Computed values

compound  space group  case  functional  remark  result
trigonal Cd$_{2}$OsC$_{6}$N$_{6}$  P$\bar{3}$1m, trigonal  n-type conduction  HSE06 + spin-orbit coupling  -  absolute Seebeck coefficient S(T = 900 K) at doping level N = 1e+18 cm⁻³ -651 μV K⁻¹; absolute Seebeck coefficient S(T = 900 K) at doping level N = 1e+19 cm⁻³ -454 μV K⁻¹; absolute Seebeck coefficient S(T = 900 K) at doping level N = 1e+20 cm⁻³ -271 μV K⁻¹; absolute Seebeck coefficient S(T = 900 K) at doping level N = 1e+21 cm⁻³ -136 μV K⁻¹
pentahydrite (MgSO$_{4}$·5H$_{2}$O)  -  n-type conduction  r²SCAN + spin-orbit coupling  -  absolute Seebeck coefficient S(T = 900 K) at doping level N = 1e+18 cm⁻³ -552 μV K⁻¹; absolute Seebeck coefficient S(T = 900 K) at doping level N = 1e+19 cm⁻³ -355 μV K⁻¹; absolute Seebeck coefficient S(T = 900 K) at doping level N = 1e+20 cm⁻³ -170 μV K⁻¹
Ag2CdGeTe2Se2  Fmm2  electrons  r²SCAN + spin-orbit coupling  The undoped crystal's own electrons and holes change the coefficient by 10 μV/K or more up to 10¹⁸ per cm³ at 300 K, up to 10¹⁹ at 600 K and up to 10¹⁹ at 900 K, and the second set's often at heavier doping and lower temperature too. Those values hang on the gap, and on giving electrons and holes the same relaxation time. r2SCAN usually makes a gap too narrow. HSE06 gives these bands a gap of 0.41 eV  absolute Seebeck coefficient S(T = 900 K) at doping level N = 1e+18 cm⁻³ -44 μV K⁻¹; absolute Seebeck coefficient S(T = 900 K) at doping level N = 1e+19 cm⁻³ -76 μV K⁻¹; absolute Seebeck coefficient S(T = 900 K) at doping level N = 1e+20 cm⁻³ -127 μV K⁻¹
orthorhombic PtOF$_{2}$  Pca2$_{1}$, orthorhombic  n-type conduction  r²SCAN + spin-orbit coupling  The undoped crystal's own electrons and holes change the coefficient by 10 μV/K or more up to 10¹⁸ per cm³ at 600 K and up to 10¹⁹ at 900 K, and the second set's often at heavier doping and lower temperature too. Those values hang on the gap, and on giving electrons and holes the same relaxation time. r2SCAN usually makes a gap too narrow. HSE06 gives these bands a gap of 2.24 eV  absolute Seebeck coefficient S(T = 900 K) at doping level N = 1e+18 cm⁻³ -401 μV K⁻¹; absolute Seebeck coefficient S(T = 900 K) at doping level N = 1e+19 cm⁻³ -494 μV K⁻¹; absolute Seebeck coefficient S(T = 900 K) at doping level N = 1e+20 cm⁻³ -355 μV K⁻¹; absolute Seebeck coefficient S(T = 900 K) at doping level N = 1e+21 cm⁻³ -179 μV K⁻¹
rhombohedral PrBa$_{2}$SbO$_{6}$  R$\bar{3}$, rhombohedral  n-type conduction  r²SCAN + spin-orbit coupling  -  absolute Seebeck coefficient S(T = 900 K) at doping level N = 1e+18 cm⁻³ -666 μV K⁻¹; absolute Seebeck coefficient S(T = 900 K) at doping level N = 1e+19 cm⁻³ -468 μV K⁻¹; absolute Seebeck coefficient S(T = 900 K) at doping level N = 1e+20 cm⁻³ -273 μV K⁻¹; absolute Seebeck coefficient S(T = 900 K) at doping level N = 1e+21 cm⁻³ -105 μV K⁻¹
rhombohedral YBiB$_{2}$O$_{6}$  R$\bar{3}$, rhombohedral  hole transport  r²SCAN + spin-orbit coupling  -  absolute Seebeck coefficient S(T = 900 K) at doping level N = 1e+18 cm⁻³ 832 μV K⁻¹; absolute Seebeck coefficient S(T = 900 K) at doping level N = 1e+19 cm⁻³ 633 μV K⁻¹; absolute Seebeck coefficient S(T = 900 K) at doping level N = 1e+20 cm⁻³ 435 μV K⁻¹; absolute Seebeck coefficient S(T = 900 K) at doping level N = 1e+21 cm⁻³ 235 μV K⁻¹
tetragonal NbO$_{5}$P  -  n-type conduction  HSE06 + spin-orbit coupling  -  absolute Seebeck coefficient S(T = 900 K) at doping level N = 1e+18 cm⁻³ -842 μV K⁻¹; absolute Seebeck coefficient S(T = 900 K) at doping level N = 1e+19 cm⁻³ -643 μV K⁻¹; absolute Seebeck coefficient S(T = 900 K) at doping level N = 1e+20 cm⁻³ -445 μV K⁻¹; absolute Seebeck coefficient S(T = 900 K) at doping level N = 1e+21 cm⁻³ -251 μV K⁻¹
monoclinic Y$_{4}$N$_{2}$Te$_{2}$Se  C2/m, monoclinic  hole transport  HSE06 + spin-orbit coupling  -  absolute Seebeck coefficient S(T = 900 K) at doping level N = 1e+18 cm⁻³ 592 μV K⁻¹; absolute Seebeck coefficient S(T = 900 K) at doping level N = 1e+19 cm⁻³ 431 μV K⁻¹; absolute Seebeck coefficient S(T = 900 K) at doping level N = 1e+20 cm⁻³ 238 μV K⁻¹; absolute Seebeck coefficient S(T = 900 K) at doping level N = 1e+21 cm⁻³ 76 μV K⁻¹
tetragonal Ba(OH)Br·2H$_{2}$O  P4/nmm, tetragonal  hole transport  r²SCAN + spin-orbit coupling  -  absolute Seebeck coefficient S(T = 900 K) at doping level N = 1e+18 cm⁻³ 844 μV K⁻¹; absolute Seebeck coefficient S(T = 900 K) at doping level N = 1e+19 cm⁻³ 645 μV K⁻¹; absolute Seebeck coefficient S(T = 900 K) at doping level N = 1e+20 cm⁻³ 447 μV K⁻¹; absolute Seebeck coefficient S(T = 900 K) at doping level N = 1e+21 cm⁻³ 252 μV K⁻¹
tetragonal Bi$_{2}$CaO$_{6}$  P4$_{2}$/mnm, tetragonal  n-type conduction  r²SCAN + spin-orbit coupling  The undoped crystal's own electrons and holes change the coefficient by 10 μV/K or more up to 10¹⁸ per cm³ at 300 K, up to 10¹⁹ at 600 K and up to 10¹⁹ at 900 K, and the second set's often at heavier doping and lower temperature too. Those values hang on the gap, and on giving electrons and holes the same relaxation time. r2SCAN usually makes a gap too narrow. HSE06 gives these bands a gap of 0.99 eV  absolute Seebeck coefficient S(T = 900 K) at doping level N = 1e+18 cm⁻³ -122 μV K⁻¹; absolute Seebeck coefficient S(T = 900 K) at doping level N = 1e+19 cm⁻³ -126 μV K⁻¹; absolute Seebeck coefficient S(T = 900 K) at doping level N = 1e+20 cm⁻³ -110 μV K⁻¹
γ-BeLi$_{2}$SiO$_{4}$  -  n-type conduction  HSE06 + spin-orbit coupling  -  absolute Seebeck coefficient S(T = 900 K) at doping level N = 1e+18 cm⁻³ -565 μV K⁻¹; absolute Seebeck coefficient S(T = 900 K) at doping level N = 1e+19 cm⁻³ -368 μV K⁻¹; absolute Seebeck coefficient S(T = 900 K) at doping level N = 1e+20 cm⁻³ -181 μV K⁻¹
tetragonal Hg$_{2}$GeSiAs$_{4}$  I$\bar{4}$, tetragonal  n-type conduction  r²SCAN + spin-orbit coupling  The undoped crystal's own electrons and holes change the coefficient by 10 μV/K or more up to 10¹⁸ per cm³ at 300 K, up to 10¹⁸ at 600 K and up to 10¹⁹ at 900 K, and the second set's often at heavier doping and lower temperature too. Those values hang on the gap, and on giving electrons and holes the same relaxation time. r2SCAN usually makes a gap too narrow  absolute Seebeck coefficient S(T = 900 K) at doping level N = 1e+18 cm⁻³ -54 μV K⁻¹; absolute Seebeck coefficient S(T = 900 K) at doping level N = 1e+19 cm⁻³ -98 μV K⁻¹